Computed values

| Crystal | Space group | Case | Theory | Result |
|---|---|---|---|---|
| tungsten mononitride | P$\bar{6}$m2, hexagonal | with the lattice vectors of NbN | DFT-PBEsol | elastic constant C13 222.7 GPa; elastic constant C33 660.2 GPa; elastic constant C44 90.60 GPa |
| HfWC$_2$ | P4/mmm, tetragonal | with the lattice vectors of HfNbC$_2$ | DFT-PBE | elastic constant C13 94.21 GPa; elastic constant C33 555.4 GPa; elastic constant C44 164.1 GPa; Poisson's ratio (Hill average) 0.211; longitudinal speed of sound in a polycrystal 5.945 km/s; transverse speed of sound in a polycrystal 3.597 km/s |
| MoSiC$_2$ | P$\bar{4}$m2, tetragonal | - | DFT-PBE | elastic constant C13 166.4 GPa; elastic constant C33 340.8 GPa; elastic constant C44 67.53 GPa; Poisson's ratio (Hill average) 0.352; longitudinal speed of sound in a polycrystal 7.533 km/s; transverse speed of sound in a polycrystal 3.599 km/s |
| LiAgCl$_2$ | P4/mmm, tetragonal | - | DFT-PBEsol | elastic constant C13 35.22 GPa; elastic constant C33 71.83 GPa; elastic constant C44 10.83 GPa |